Calculated properties

We ran PBEsol ΔSCF on r2SCAN+rVV10 geometries on an O atom (bonded to C, and to 2 In of the surface) of intact adsorbed HCOOH on adsorbate-free In2O3(111) in the bixbyite structure (coverage 0.56 per nm²) (remark: at best metastable, as a reacted form is lower; a bond of the surface opens) and found that its O 1s binding energy (referenced to the vacuum level of the adsorbate-free surface, calibrated to one measured line) is 536.01 eV and its O 1s binding energy shift relative to the substrate peak is 0.90 eV. When the product complex (PC) for the ligand exchange NbHCl4(g) + AlH3(g) → NbH2Cl3(g) + AlH2Cl(g) (singlet) is calculated with ωB97M-V//ωB97X-D3(BJ) (remark: not checked against measurements), the enthalpy at 298 K with respect to the infinitely separated reactants is -160.0 kJ mol⁻¹. When Br-covered GaAs(110) at a coverage of 4.4 Br atoms/nm², starting from the clean surface (1.35 nm² cell) is calculated with HSE06//r2SCAN+rVV10 (remark: a rebuilt layer, which a real surface needn't reach; r2SCAN+rVV10 missed its lab check on level shifts), the vacuum level offset between the modified and unmodified surfaces (modified minus unmodified), referenced to the bulk-like region of the slab is 0.82 eV. When the gas-phase protolysis SiH2I2 + CH3SH → SiH2ISCH3 + HI is calculated with transition-state theory with Eckart tunneling on ωB97M-V//ωB97X-D3(BJ) (remark: this method missed its lab check on rates; part of the path wasn't followed, so the barrier may be higher), the log10 of the fraction of collisions leading to reaction at 100 °C (high-pressure limit) is -15.3, the log10 of the fraction of collisions leading to reaction at 200 °C (high-pressure limit) is -13.2, the log10 of the fraction of collisions leading to reaction at 300 °C (high-pressure limit) is -11.8 and the log10 of the fraction of collisions leading to reaction at 400 °C (high-pressure limit) is -10.7. We ran ωB97M-V//ωB97X-D3(BJ) on gaseous Co(MeCp)(chd) (name: (1,3-cyclohexadiene)(methylcyclopentadienyl)cobalt) and found that its energy change of the cation on relaxation from the neutral geometry is -0.46 eV. When a tetragonal P4mm PbZr0.5Ti0.5O3(001) slab between two TiN(001) contacts held at the same potential (17 cation planes thick, ending in PbO, ordered alloy, rock-salt TiN strained to fit the film, abrupt single-domain model) is calculated with PBEsol with a finer k-mesh on r2SCAN+rVV10 geometries (remark: the same calculation in r2SCAN+rVV10 missed its lab check; the electrode is strained by up to 5.5%; sensitive to spin; a band edge is near the Fermi level in r2SCAN+rVV10, so carriers may spill into the film; electrons in the film probably pin an interface's barrier; includes any change in the interface's bonding), the electron barrier change ΔΦn upon polarization switching (away from the electrode minus toward it) is -0.41 eV. When the point defect Ni(Si) in zinc-blende Si0.5Ge0.5 [F-43m] (an ordered alloy, charge -1, spin 1/2, about Cs symmetry) is calculated with DD-PBE0 on HSE06 geometries (remark: not the lowest state that a search found; not HSE06's ground state), the net spin magnetization summed over all Ge sites is 0.30 electrons, the net spin magnetization summed over all Ni sites is 0.48 electrons and the net spin magnetization summed over all Si sites is 0.22 electrons. We ran r2SCAN meta-GGA on substitutional Mn on the Si sublattice at the Σ5 (310)/[001] STGB in fluorite CoSi2 (substituting for Si 0.2 Å from the boundary plane, one solute atom per 0.89 nm²) (remark: not checked against measurements) and found that its impurity segregation energy with respect to a substitutional lattice site in bulk CoSi2 (negative if bound) is -0.87 eV. When the reaction O-H* + MgCp2 → O-Mg(C5H5)* + CpH (first ligand exchange) on hydroxylated anatase-phase TiO2 (001), terminal OH site density 4.7 per nm² (1.28 nm² cell) is calculated with rev-vdW-DF2//r2SCAN+rVV10 (remark: r2SCAN+rVV10 missed its lab check on barriers; charge probably enters the slab's conduction band, so it's sensitive to the k-mesh and method), the apparent activation energy (TS relative to the separated reactants) is -0.36 eV and the reverse barrier from the adsorbed products is 0.67 eV. We ran PBEsol on HSE06 geometries on the Va(Y)–Ge(Y) pair in cubic O3Y2 (charge -1, spin 1/2, on the Y site with 6 O at a mean 2.28 Å and the Y site with 6 O at a mean 2.28 Å, about C1 symmetry, nucleus: Ge with 4 O at 1.76 to 1.81 Å, part of the defect, 2.85 Å from the atom with the most spin) (remark: this charge is never the stable one) and found that its CQ(⁷³Ge) is 28.0 MHz and its net spin within the atom's Voronoi cell is -0.004 electrons. When non-polar orthorhombic (Pbcn) Hf0.5Zr0.5O2 with Y on 6.25% of the cation sites and Ta on 6.25% of the cation sites (clamped to the polar phase's (001) plane at -2% biaxial strain, in its own lowest orientation, one quasi-random Hf14Zr14Y2Ta2O64 cell) is calculated with HSE06 on r2SCAN+rVV10 geometries (remark: not checked against measurements), the ΔE relative to the polar Pca2_1 film is -23.8 meV per formula unit. We ran r2SCAN meta-GGA on the Ge(Al)–B(Al) pair in AlN (charge +1, Cs symmetry) and found that its average B–N bond length over 3 bonds to the defect B is 1.646 Å and its total spin magnetic moment is 0 Bohr magnetons. We ran r2SCAN ΔSCF on HSE06 geometries on a Si atom (bonded to 1 H at 1.48 Å and 4 O at 1.67 to 1.76 Å; bonded to the added H; 4.7 Å into the amorphous SiO2 from the interface) at interstitial H (charge -1; 4.7 Å into the amorphous SiO2 from the interface) in a stack of monoclinic HfO2(001) on amorphous SiO2 (remark: atoms' shifts narrowly missed their lab check; one small model of the interface; the frozen core made Si's shifts 12% too large in test molecules) and found that its Si 2p BE shift (reference: mean peak position inside the amorphous SiO2, defect absent) is -2.48 eV. We ran rev-vdW-DF2 on solid Cu(hfac)2(C5H6N2) (C5H6N2 has SMILES Cc1ccncn1) (molecular crystal, space group I41/a, 8 formula units per primitive cell) (remark: this method missed its lab check on differences between like compounds; this functional's sublimation energies depend on the pseudopotentials) and found that its vibrationless sublimation energy Δ_subE at 0 K is 143.8 kJ mol⁻¹, its heat of sublimation at 298 K (approximated as static energy − 2RT) is 138.9 kJ mol⁻¹, its cohesive energy of the crystal relative to unrelaxed molecules is 159.2 kJ mol⁻¹ and its conformational energy change from the in-crystal to the relaxed gas-phase geometry is -15.3 kJ mol⁻¹. We ran r2SCAN meta-GGA on Co diffusing by the vacancy mechanism in AlIr [Pm-3m] (on Ir's site, paired with a vacancy of Ir) (remark: not checked against measurements; the ideal crystal is unstable in this method; an upper bound; activation energies built on it missed their lab check) and found that its migration energy for three-dimensional diffusion is 4.82 eV and its peak energy of the highest impurity–vacancy exchange step, measured from the most strongly bound impurity–vacancy pair is 3.12 eV. We ran HSE06 on r2SCAN geometries on a Zn atom (bonded to 4 O at 1.91 to 2.02 Å) in amorphous In-Zn-O with In:Zn = 1:5 (defect-free, quenched sample 4) (remark: such values missed their lab check; a learned potential made the glass) and found that its ⁶⁷Zn quadrupolar coupling constant C_Q is -21.3 MHz. We ran r2SCAN with HSE06 band edges + a polaron self-interaction correction on Sr on Al's site in InAl7N8 [Cm] (an ordered alloy, on the 2a site with 4 N neighbours at a mean 1.91 Å) (remark: the host's gap may be too narrow; this method missed its lab check) and found that its (0/-1) level relative to the valence band maximum is 1.41 eV and its (0/-1) level's depth below the conduction band minimum is 3.12 eV. We ran RPBE//rev-vdW-DF2 on CH3CH2CH2CH3 adsorbed on Al/Cu-terminated η2-CuAl(001) (axes b < c < a) (remark: the same calculation in rev-vdW-DF2 missed its lab check) and found that its binding energy to the surface (negative if bound) is 0.19 eV and its formation energy w.r.t. CH4(g) + H2(g) is 2.58 eV. When the point defect Au(W) in W [Pm-3n] (the lowest of the inequivalent sites) is calculated with r2SCAN meta-GGA (remark: not checked against measurements), the dissolution energy of Au, referenced to bulk Au is 1.31 eV. When the reaction Mg(C5H5)2(g) + H* → MgC5H5* + C5H6(g) (exchange with a surface group; the molecule's C atom bonds to the surface group's H atom, and the rest of the molecule stays on the surface) at a surface N atom on InN(000-1) surface with hydrogen adatoms (H on three top atoms in four, 1.30 nm² cell) is calculated with r2SCAN+rVV10 (remark: not checked against measurements; a lower path may exist; the saddle may be that of another motion), the surface reaction barrier from the adsorbed reactant, E_act is 1.44 eV, the apparent activation energy (TS relative to the separated reactants) is 0.33 eV, the reverse barrier from the adsorbed products is 0.11 eV and the maximum uphill energy along the full pathway through desorption, from any state to any later one is 1.44 eV. When an O atom (neighbours Zn at 1.97 Å (which has 4 O), In at 2.10 Å (5 O), In at 2.10 Å (5 O), In at 2.38 Å (4 O); 2.32 Å from the defect) at an O vacancy holding two H (charge 0; as two H on metals; the missing O was bonded to 3 In; nearest metals In at 2.1 Å, In at 2.2 Å, In at 2.2 Å, In at 3.0 Å and In at 3.4 Å) in amorphous In-Ga-Zn-O (In:Ga:Zn = 4:1:1) is calculated with HSE06 ΔSCF on r2SCAN geometries (remark: not checked against measurements; a learned potential made the glass), the O 1s core-level binding energy shift relative to the O average in the defect-free film is 0.28 eV. When MoI4* dissociation into MoI3* and I* on Si-terminated Mo3Si(110) with 14.8 preadsorbed H atoms per nm² (1.35 nm² cell) is calculated with harmonic transition-state theory on optB88-vdW//rev-vdW-DF2 (remark: the same calculation in rev-vdW-DF2 missed its lab check on clean surfaces' barriers; the layer rearranges into a higher form than its reference, and a lower one may exist; may be too fast, as any rise to the separated fragments isn't counted), the log10 of the probability of reaction per impinging gas molecule at 300 °C, provided the layer does not block it is 0.0. We ran r2SCAN on r2SCAN+rVV10 geometries on the reaction Zr-O + H2 → Zr-H + H-O of one molecule with one Zr-O bond in Zr2Al2O7 in the amorphous state (mean over 3 typical bonds) (remark: the same calculation in r2SCAN+rVV10 missed its lab check on reaction energies; a learned potential made the glass; the search is unsure in glasses with a metal; at some sites the attacked bond doesn't fully break) and found that its ΔE_rxn (vs. free molecule + empty glass, negative = favourable) is 1.93 eV. We ran r2SCAN+rVV10 on the etch step *RuO2 + *F → RuO2F(g) (the Ru is an adatom, and takes F from the terrace) on Ru(10-10) with 1.1 F per nm² on its terrace (0.92 nm² cell) (remark: not checked against measurements; r2SCAN+rVV10's magnetism here may be an artefact; the open-shell product is less sure) and found that its energy change of reaction through to fully separated products is 6.69 eV and its reaction energy of the product desorption step is 6.13 eV. We ran r2SCAN ΔSCF on r2SCAN+rVV10 geometries on a Mo atom (bonded to O and 4 Cl, and to N of the surface) of intact adsorbed MoOCl4 on bare TiN(100) (coverage 0.86 per nm²) (remark: its lab check passed, but had no case like this; partly dissociated, with a bond stretched by over 18%; may be in another magnetic state; its calibration, in a metal, may not carry over; less sure for a transition metal in a compound) and found that its Mo 3d5/2 core-level binding energy (CLBE, Fermi-level reference, aligned to one measured peak) is 228.55 eV. We ran r2SCAN+rVV10 on an orthorhombic (Pca2_1) Hf0.5Zr0.5O2(001) ferroelectric capacitor with Mo(110) electrodes at zero bias (8 cation planes thick, ordered alloy, bcc Mo strained to fit the film, abrupt single-domain model, polarization counted from cubic fluorite, with Al in place of all the outermost cations and 1/2 O removed for each outermost cation at its top interface, polarized toward the top interface) (remark: not checked against measurements) and found that its normal component of the electric field within the film (negative if directed against the polarisation) is -2.9 MV/cm. When the point defect As(Ge) in argutite (GeO2) (charge 0, spin 1/2, about D2h symmetry, nucleus: Ge with 6 O at 1.88 to 1.91 Å, 3.45 Å from the atom with the most spin, mean of 4 alike) is calculated with HSE06 hybrid DFT (remark: this charge is never the stable one), the CQ(⁷³Ge) is 16.8 MHz, the quadrupolar asymmetry parameter ηQ is 0.55, the net spin within the atom's Voronoi cell is 0.005 electrons, the net s-electron spin within the atom's projector augmented-wave sphere is 0.004 electrons, the p-projected spin magnetization within the atom's PAW sphere is 0.001 electrons and the d contribution to the site's PAW-sphere spin magnetisation is 0.001 electrons. We ran B2GP-PLYP-D3(BJ)//ωB97X-D3(BJ) on the gas-phase dissociative ionization e⁻ + Sc(OH)(OEt)2 → Sc(OH)(OEt)⁺ + OEt + 2 e⁻ (remark: not checked against measurements; a structure keeps a stray imaginary mode) and found that its thermochemical threshold at 0 K is 10.74 eV. We ran PBEsol ΔSCF on HSE06 geometries on an O atom (bonded to 1 Si at 1.59 Å and 1 Hf at 2.03 Å with an angle of 100°; 4.5 Å from the defect's centre; 0.8 Å into the amorphous SiO2 from the interface) at an O vacancy (charge 0; 0.4 Å into the orthorhombic Hf0.5Zr0.5O2 from the interface) in a stack of orthorhombic Hf0.5Zr0.5O2(100) film on an amorphous SiO2 substrate (remark: atoms' shifts narrowly missed their lab check; one small model of the interface; the alloy is an ordered stand-in; includes this model's interface dipole) and found that its O 1s core-level shift vs. the average line in pristine orthorhombic Hf0.5Zr0.5O2 is -0.31 eV, its initial-state component of the O 1s BE shift with respect to the mean line in undefected orthorhombic Hf0.5Zr0.5O2 is -1.09 eV and its final-state contribution to the O 1s core-level shift relative to the average line inside defect-free orthorhombic Hf0.5Zr0.5O2 is 0.78 eV. When As on N's site next to a vacancy of N in wurtzite GaN [P63mc] (net spin 0 μB at charge +1 and 1 μB at charge 0, in a metastable form at charge +1) is calculated with DD-r2SCAN (remark: from an extrapolated curve; such barriers missed their lab check, and real ones can be far lower), the classical electron-capture energy barrier from the crossing of the configuration-coordinate curves, initial charge +1 is 0.00 eV. When an N atom (bonded to N and C, and to 2 Co of the surface) of intact adsorbed benzotriazole on clean (0001) surface of cobalt (coverage 1.19 per nm²) is calculated with PBEsol ΔSCF on r2SCAN+rVV10 geometries (remark: its lab check passed, but had no case like this), the N 1s core-level binding energy (CLBE, Fermi-level reference, aligned to one measured peak) is 399.66 eV. We ran HSE06 hybrid DFT on the point defect Ti(Zn) in sphalerite (SZn) (net spin 0 μB at charge +2 and 1 μB at charge +1) and found that its (+2/+1) level relative to the valence band maximum is 0.63 eV and its (+2/+1) level's depth below the conduction band minimum is 2.75 eV.